Simulation summary

[r2SCAN] Pb₁₂Ta₉O₂₀F₂₉ (I4/m): electron effective mass along [001] = 0.87 m_0
[r2SCAN] Co12Zn2P7 (P-6): volume per atom = 11.1 Å^3/atom
[r2SCAN] Bi2HgNpO8 (Cmmm): resistivity × MFP, worst axis = 63.7 ×10⁻¹⁶ Ω m²
[r2SCAN] Mn2Pt6B (Fm-3m): theoretical band gap E_g = 0.00 eV
[r2SCAN] FePd₅Zn₄ (P4/mmm): interband ε_2 averaged over 800–2500 nm = 33
[r2SCAN] ScNiPt₂ (I4/mmm): plasma frequency = 4.44 eV, RMS Fermi velocity = 4.17 ×10⁵ m/s, interconnect figure of merit ρλ = 12.2 ×10⁻¹⁶ Ω m², lowest plasma frequency ω_p = 4.09 eV, largest intraband plasma frequency = 4.61 eV, resistivity scaling figure of merit ρλ for the best axis = 11.2 ×10⁻¹⁶ Ω m²
[r2SCAN] K₃Li₂HgF₈ (P3̄m1): local magnetic moment on Hg = 0.24 μ_B
[r2SCAN] CuZn₂Ga₆ (R3): unscreened free-carrier plasma energy ħω_p = 7.13 eV, lowest principal unscreened plasma frequency = 6.98 eV, lowest plasmon excitation energy = 13.52 eV, Q_LSP (−ε′/ε″) at 633 nm = 1.8, absorptance averaged over the solar spectrum in the opaque limit = 13 %, T_vis of a 10 nm film = 12 %
[r²SCAN+U shifted to the HSE06 gap] Co₂MnTi₃(PO₄)₆ (P1): RI (long-wavelength limit) = 1.84, clamped-ion dielectric permittivity ε(∞) = 3.39, n(589 nm) = 1.92, long-wavelength birefringence = 0.018, birefringence Δn at 589 nm = 0.014, optical absorption edge at 1 μm⁻¹ (direct transitions only) = 2.31 eV
[r2SCAN] BaAu (Pnma): 5p-projected electron count per Ba site in the occupied bands = 6.0, normalized first moment of the occupied Ba 5p projected density of states about E_F = -14.30 eV, 5d-projected electron count per Au site in the occupied bands = 9.8, normalized first moment of the occupied Au 5d projected density of states about E_F = -4.60 eV
[r2SCAN] Mn₃FeIr₄ (Pmmm): local magnetic moment on Fe = 3.15 μ_B
[r²SCAN+U] LiUBrF4 (C2/m): n-type DOS effective mass = 26 m_0, effective density of states at the conduction band edge at 300 K = 3.3e+21 cm^-3, energy of the next same-spin conduction band above the lowest conduction band = 0.40 eV, valence band DOS mass = 24 m_0, valence band effective density of states N_v at 300 K = 2.9e+21 cm^-3, ΔE to next VB (same spin) = 0.19 eV
[HSE06] Na2CrVN4 (I-4): magnitude of the largest Cr magnetic moment within atomic spheres = 0.87 μ_B, magnitude of the largest V magnetic moment within atomic spheres = 0.21 μ_B
[r2SCAN] Y4IrAl (F-43m): theoretical band gap E_g = 0.00 eV
[r2SCAN] Sr₅In (Cmmm): plasma frequency = 1.75 eV, RMS Fermi velocity = 3.28 ×10⁵ m/s, interconnect figure of merit ρλ = 57.7 ×10⁻¹⁶ Ω m², lowest plasma frequency ω_p = 1.59 eV, largest intraband plasma frequency = 1.93 eV, resistivity scaling figure of merit ρλ for the best axis = 44.5 ×10⁻¹⁶ Ω m²
[r²SCAN+rVV10] DyCo(CN)6·4H2O (Cmcm): electron effective mass along [001] = 15 m_0, effective electron mass in the b direction = 22 m_0, electron effective mass along a = 36 m_0
[r2SCAN] Mg₂Ni₂In₃ (C2/m): resistivity × MFP, worst axis = 24.0 ×10⁻¹⁶ Ω m²
[r2SCAN] CrMn₆GaN₂ (P4/mmm): slope of ln(magnetic moment) vs. ln(volume) = 0.69, modulus of hydrostatic compression = 122 GPa
[r2SCAN] YCuPO (P4/nmm): plasma frequency = 3.62 eV, RMS Fermi velocity = 4.79 ×10⁵ m/s, interconnect figure of merit ρλ = 18.5 ×10⁻¹⁶ Ω m², lowest plasma frequency ω_p = 0.93 eV, largest intraband plasma frequency = 4.38 eV, resistivity scaling figure of merit ρλ for the best axis = 12.7 ×10⁻¹⁶ Ω m²
[r²SCAN+rVV10] FeS (Cmme): average Bader charge of Fe = 0.90 e, average Bader charge of S = -0.90 e
[r2SCAN] zirconium sulfocarbide (Zr₂CS) (R3m): formation energy per atom = -1.53 eV per atom
[r²SCAN+rVV10] Sb₃AsS₆ (Cmc2₁): hole effective mass along the b axis = 1.0 m_0, effective mass of holes in the a direction = 2.1 m_0, effective hole mass along the crystallographic c axis = 2.3 m_0
[r2SCAN] BaPd₄BiP₂ (P4/mmm): density of states at the Fermi level = 0.56 per eV per atom
[HSE06] LiBaLaTe₃ (Cmcm): theoretical band gap E_g = 1.74 eV